DFT results

Q: What does r2SCAN meta-GGA give for TiReS₄ (P-6m2)?
A: The magnetization M is 0.1 μ_B/atom.